| compound | symmetry | system | method | remark | result |
|---|---|---|---|---|---|
| Sn2ZrS3Te3 | P3m1 | - | r2SCAN+rVV10 | - | density of states within about 0.2 eV of the Fermi level 0.201 states/eV per atom |
| Rh4BiP3S4 | P1 | ordering with P1 symmetry, 42% of pairs unlike | B3PW91 | doubtful: it includes the strain energy of another functional's geometry | energy relative to the R3 order -9.755 meV/atom |
| Ti4CN | Cmmm | - | r2SCAN | - | volume 13 Å³ per atom |
| La6InGa | P-6m2 | P = 2 GPa | HLE17 | - | theoretical band gap 0.0 eV |
| TaNbSe | Imma | - | rVV10 | - | theoretical band gap 0.0 eV |
| Ta6PdGa | Pm-3 | - | LAK | - | density of states within about 0.2 eV of the Fermi level 1.263 states/eV per atom |
| Zr4RhGa | P4/mcc | using the Zr4CoGa cell parameters | PBEsol | - | density of states within about 0.4 eV of the Fermi level 1.156 states/eV per atom |
| C6H11NO2 | P-1 | - | r2SCAN+D3(BJ)-ATM | - | mean electron effective mass 2.39 electron masses |
| In2Si4O11 | P-1 | - | rev-vdW-DF2 | - | volume 15 Å³ per atom |
| tetradymite (Bi2Te2S) | R-3m | +4.5% shear strain between [1-100] and [0001] | PBEsol+D3(BJ) | - | energy relative to the unstrained cell 6.906 meV/atom; shear stress 1.493 GPa |
| ZrWS3Se | Pm | - | rev-vdW-DF2 | - | volume 20 Å³ per atom |
| AgNi8CuSn2 | P3m1 | - | mBEEF | - | theoretical band gap 0.0 eV |
| Ru2NiAl3 | P4/mmm | +0.8% strain applied along the [001] axis | r2SCAN | - | density of states within about 0.2 eV of the Fermi level 0.519 states/eV per atom; energy relative to the unstrained cell 0.526 meV/atom; uniaxial stress, positive in tension 2.068 GPa |
| Ti4IrRh3As4 | P-43m | using the Hf4IrRh3As4 cell parameters | LDA | - | mean electron effective mass 0.64 electron masses |
| Sn2NbPbO6 | P4mm | - | PBEsol | - | formation energy -1.8 eV per atom |
| CsBi2 | Fd-3m | - | LDA | - | volume 36 Å³ per atom |
| C4H6Cl10Si4 | P-1 | - | revTPSS | doubtful: it includes the strain energy of another functional's geometry | formation energy -0.7 eV per atom |
| Co3Cu2AgSb6 | R-3 | - | HSE06 | doubtful: it includes the strain energy of another functional's geometry | formation energy 0.0 eV per atom |
| C8H6I4 | P-1 | - | LDA | - | theoretical band gap 2.3 eV |
| RbK3Ga4H4 | Pm | - | M05-2X | - | theoretical band gap 1.6 eV |
| Hf5RhRu4 | P4/mmm | -2% biaxial strain in the (001) plane | PET-OMat-S (machine-learned potential) | - | volume 17 Å³ per atom |
| UCo2Si2 | P4/nmm | - | PBEsol | - | density 9.945 g/cm³; mean distance to the nearest neighbour 2.384 Å; lattice constant a 3.836 Å; lattice constant c 9.352 Å; mean distance from the Co site to its first shell of neighbours 2.271 Å |
| CsCuAs | C2/m | biaxially strained by -1.5% in the (100) plane | HSE12s | - | theoretical band gap 0.0 eV |
| Lu8Fe2InGa5 | I4/mmm | - | PET-OMat-S (machine-learned potential) | - | shear modulus (Hill average) 37.87 GPa; Young's modulus (Hill average) 96.60 GPa; elastic constant C11 129.3 GPa; elastic constant C12 35.91 GPa; elastic constant C13 55.52 GPa; elastic constant C33 94.92 GPa |
| Y2AuPd3 | P4mm | - | HSE12 | without LO-TO splitting | highest zone-center phonon frequency 168 cm⁻¹ |
| half-Heusler VCoSb | - | ↑↑↓↓ spin order | LDA | - | largest spin moment on one atom 0.630 μB; energy relative to the parallel start 46.66 meV per V atom |
| Mg4SSe2Te | C222 | - | HSE12s | - | theoretical smallest direct gap 3.283 eV |
| NaCaPbNbO6 | F-43m | using the NaSrPbNbO6 cell parameters | r2SCAN | - | mean electron effective mass 0.29 electron masses |
| InB4P4Sb | R3m | - | LDA | - | density of states within about 0.2 eV of the Fermi level 0.164 states/eV per atom |
| CsCuBr3 | I4/mmm | [001] axis strained by +2.4%, remaining dimensions unchanged | HSE06 | - | mean distance to the nearest neighbour 2.635 Å; shortest distance from Br to its first shell of neighbours 2.292 Å; longest distance from Br to its first shell of neighbours 2.350 Å |
| Pd2Se | P6_3/mmc | - | r2SCAN | - | density of states within about 0.2 eV of the Fermi level 0.549 states/eV per atom |
| Ti3VCrN5 | R3m | +2% biaxial (0001) strain at constant perpendicular cell length | r2SCAN | - | density of states within about 0.2 eV of the Fermi level 0.484 states/eV per atom; spin polarisation near the Fermi level 22.04 %; largest spin moment on one atom 2.462 μB |